bixbyite In2O3, Se_O, q = +4, Se relaxed off-site to a vacancy–interstitial-like geometry, no electron–phonon scattering, defect density 1e20 cm⁻³ by r2SCAN + T-matrix and Boltzmann transport (remark: this method missed its lab check on dopants that give free carriers; the defect's scattering is probably a little low) => mean phonon-defect scattering rate τ⁻¹ at a frequency of 0.5 THz 0.39 ns⁻¹, mean phonon-defect scattering rate τ⁻¹ at a frequency of 1 THz 8.3 ns⁻¹, mean phonon-defect scattering rate τ⁻¹ at a frequency of 1.5 THz 94 ns⁻¹, mean phonon-defect scattering rate τ⁻¹ at a frequency of 2 THz 210 ns⁻¹, mean phonon-defect scattering rate τ⁻¹ at a frequency of 3 THz 200 ns⁻¹, mean phonon-defect scattering rate τ⁻¹ at a frequency of 4 THz 170 ns⁻¹
Pd [Fm-3m], in tension along [111], other stresses relaxed by r²SCAN (remark: a lower, probably false magnetic state was set aside) => lowest normal-mode frequency of a small supercell at tensile strain ε = 5% (centre-of-mass translations omitted, negative for an unstable mode) 2.41 THz, lowest normal-mode frequency of a small supercell at tensile strain ε = 7.5% (centre-of-mass translations omitted, negative for an unstable mode) 2.08 THz
La2O3 (0001) (hexagonal, hydroxylated, 10.0 OH/nm²), reaction O-H* + AlEt3 → O-AlEt2* + C2H6 (first ligand exchange), surface cell area 1.20 nm² by HSE06-D3(BJ)//r2SCAN+rVV10 (remark: not checked against measurements) => adsorption energy of the reactant before it reacts (negative values mean binding) -2.65 eV, energy of reaction between isolated reactants and isolated products -3.56 eV, best-site reaction energy including product desorption, from separated reactants to separated products (best of the sites found) -3.66 eV, product-complex energy relative to the separated reactants (products adsorbed, not yet desorbed) -3.93 eV, energy cost of desorbing the gaseous product from the surface 0.38 eV
Si–Si bond scission by HF2⁻ in water for the silicon model cluster Si(SiH3)F2–SiH3, 1 additional explicit water molecule(s), etchant 1 mol/L, associative pathway by PBE0-D3(BJ)/SMD//B3LYP-D4 (remark: this method missed its lab check; in ωB97M-V/SMD it lies below a neighboring minimum, so is no barrier from that side; with so few waters the separated reactants lie too high, so the etchant seems too reactive) => free-energy change from the separated reactants to the third transition state at 25 °C (formation of the Si-F bond and transfer of 2 H) 57.9 kJ mol⁻¹
GaAlSb2 [P-4m2], P on Ga's site, an ordered alloy, with the pure elements as reservoirs by HSE (remark: not checked against measurements) => midgap formation energy 2.21 eV, most stable charge state with the Fermi level at midgap 1 e, formation energy at the VBM for charge state +2 1.38 eV, formation energy at the VBM for charge state +1 1.66 eV, formation energy at the VBM for charge state 0 2.27 eV
a-GaZnO (Ga:Zn = 1:5), O atom (bonded to 4 Zn; 3.09 Å from the defect) at interstitial H (charge -1; as H on metal; nearest metals Zn at 1.6 Å, Ga at 2.6 Å, Zn at 2.7 Å, Zn at 3.0 Å and Ga at 3.0 Å) by HSE06 on r2SCAN geometries (remark: such values missed their lab check; a learned potential made the glass; usually not the lowest form at this charge; includes a lasting rearrangement of the glass; the sign means little, as η is near 1) => C_Q(¹⁷O) 1.26 MHz
Sc/Mo co-substituted Pca2₁ HfO2 (Sc on 6.25% of cation sites, Mo on 3.12% of cation sites), fully relaxed Hf29Sc2MoO64 supercell, one special quasi-random structure by DFT-LDA (remark: not checked against measurements) => bulk modulus K (VRH) 228 GPa, modulus of rigidity (Hill average) 116 GPa
Al-terminated D023-ZrAl3(110) covered by a C2H5 adlayer, 1.47 nm² surface supercell by RPBE//rev-vdW-DF2 (remark: not checked against measurements; the surface itself rearranges; may be far too high, as forms that rebuild the surface were set aside) => ΔEf per adsorbate at 7.5 nm^-2 vs. CH4(g) and H2(g), mean 2.14 eV
(0001)-oriented β-Si3N4 covered by NH2 and NH species at respective areal densities of 6.0 and 6.0 per nm², etch step (*N)2(*NH)Si(OCH3) + HF(g) + H2O(g) → (*N)2SiF(OCH3)···*NH2 + H2O(g) (HF adding across the Si-N back bond (to *NH), with H2O as the proton's relay), 1.50 nm² supercell by RPBE//r2SCAN+rVV10 (remark: r2SCAN+rVV10 missed its lab check on barriers) => E(TS) − E(adsorbed reactants) 1.39 eV, overall reaction barrier, taken as the greatest climb from any state to a later one on the energy profile including desorption 1.43 eV
a-GaZnO (Ga:Zn = 5:1), O atom (bonded to 2 Ga and 1 Zn at 1.82 to 1.92 Å), quenched sample no. 4, free of defects by HSE06 on r2SCAN geometries (remark: such values missed their lab check; a learned potential made the glass) => C_Q(¹⁷O) 4.16 MHz
anatase (TiO2), Au_i diffusion, path: the lowest for long-range travel, charge +3 by GGA-PBEsol (remark: not checked against measurements) => barrier height for migration 1.60 eV, migration volume ΔVm = ∂Em/∂P 3.4 Å3, strain derivative of the migration barrier for biaxial strain in the (001) plane (tensile positive) 30 meV/%, smallest signed change in migration barrier per unit tensile strain over all orientations, uniaxial stress along [100] -65 meV/%, largest (most positive) strain coefficient of the migration energy among orientations, under uniaxial tension along [100] 90 meV/%
ligand-exchange pathway from SnHCl + SiH4 to SnH2 + SiH3Cl in the gas phase by ωB97X-D3(BJ) => activation entropy at 298 K and 1 bar relative to the separated reactants on the singlet surface -141.2 J/(mol K), change in zero-point energy on going from the free reactants to the singlet transition state 6.9 kJ mol⁻¹